Simulation summary

amorphous In-Ga-Zn oxide (In:Ga:Zn = 10:1:1), O atom (bonded to 4 In; 3.74 Å from the defect) at interstitial H (charge -1; as a hydroxyl; nearest metals In at 2.6 Å, Ga at 2.6 Å, Ga at 2.8 Å, In at 2.8 Å and In at 3.1 Å) by DFT-r2SCAN (remark: such values missed their lab check; a learned potential made the glass; it may ionize in a larger cell; metals trap two of the electrons, and in HSE06 such forms are almost never as stable as charge +1; includes a lasting rearrangement of the glass; the sign means little, as η is near 1) => electric quadrupole coupling constant C_Q of the O-17 nucleus -1.61 MHz, asymmetry η_Q of the quadrupole coupling tensor 1
Si2N2O (space group Cmc21), vacancy of Si, net spin 0 μB at charge -2 and 1 μB at charge -3, in a metastable form at charge -2 by HSE06 + one-dimensional multiphonon theory (remark: a lower electronic state was found; the carrier changes its orbital on the way; one vibration describes it poorly; from an extrapolated curve; the repulsion is overstated; such values missed their lab check badly, and real capture can be far faster) => direct nonradiative multiphonon electron capture cross section at room temperature, initial charge state -2 2.8e-24 cm², direct nonradiative multiphonon electron capture cross section at T = 450 K, initial charge state -2 3.8e-23 cm², nonradiative electron capture coefficient at room temperature, direct multiphonon emission, for a center initially in charge state -2 4.8e-17 cm³/s, thermal activation energy of σ_n near 300 K, electron capture at q = -2 0.18 eV